Calculations on CSe₂ [Cmce] with rVV10 yield an effective mass of electrons of 1.02 m_e.